Calculated properties

SrHf(AsO4)2 [C2/m] | r2SCAN | electron effective mass 0.90 m_0
NaNb3O8 [Ibam] | HSE06 | theoretical band gap Eg 3.79 eV
Y8ZnAs3Te4 [R-3m] | r2SCAN+rVV10 | unscreened free-carrier plasma energy ħω_p 2.41 eV | lowest plasmon energy 15.95 eV | total solar absorptance of an opaque surface 61 % | light transmittance τv of a 10 nm layer 57 % | spectral width of the hyperbolic regime 0.00 eV | average imaginary part of the interband relative permittivity (800–2500 nm) 20
C7H14F3O3STe2 [P-1] | r2SCAN+rVV10 | Te 5s orbital occupancy per atom 1.8 | mean energy of the filled tellurium 5s states measured from the valence band edge -10.78 eV | Te 5p orbital occupancy per atom 3.6 | mean energy of the filled tellurium 5p states measured from the valence band edge -2.60 eV | S 3p orbital occupancy per atom 1.4 | mean energy of the filled sulfur 3p states measured from the valence band edge -7.21 eV